We ran HISS+SOC on Ag2GaInSeTe3 (P1) (6 GPa) and found that its computed energy gap is 1.60 eV.
When Ag2GeS2Te (Imm2) is calculated with HSE06 hybrid DFT, the computed energy gap is 0.99 eV.
When Hf2Ti2C (hafnium titanium carbide) (P-3m1) (lattice parameters set to Hf2Ti2O values) is calculated with HSEsol, the computed energy gap is 0.00 eV.
We ran HSE06 hybrid DFT on CsO8RbSe2Sr (R3m) and found that its computed energy gap is 6.14 eV.
We ran OFR2 on Mo3S7SnTe (P3m1) (+0.5% axial strain in the [1-100] direction) and found that its computed energy gap is 0.00 eV.
When InTaO4 (C2/m) (+1.5% uniaxial strain along [010]) is calculated with AK13, the computed energy gap is 4.59 eV.
When Ga2S3Te2 (C2/m) is calculated with MGGAC, the computed energy gap is 1.00 eV.
When BrINa4O (I4mm) is calculated with HSE06 hybrid DFT, the computed energy gap is 3.51 eV.
We ran HSE06 hybrid DFT on ScIn2AlN4 (scandium indium aluminum nitride) (R-3m) (8 GPa) and found that its computed energy gap is 3.02 eV.
We ran DD-r2SCANH on MgTiTeO6 (P312) and found that its computed energy gap is 5.08 eV.
When TaNb2Mo3 (P4/mmm) is calculated with PBEsol+DMFT, the computed energy gap is 0.00 eV.
When Ti3Mo2Pt intermetallic (P4/mmm) is calculated with r2SCAN meta-GGA, the computed energy gap is 0.00 eV.
We ran HSE06 hybrid DFT on ZrNbSn2Sb2 (P4mm) (on the lattice of ZrNbGe2Sb2) and found that its computed energy gap is 0.00 eV.
When FeCu2Pt intermetallic (P4/mmm) is calculated with PBEsol+DMFT, the computed energy gap is 0.00 eV.
When Sr2HfS4 (I4/mmm) is calculated with HSE06 hybrid DFT, the computed energy gap is 1.07 eV.
When W6MoSn intermetallic (Pm-3) is calculated with optB88-vdW, the computed energy gap is 0.00 eV.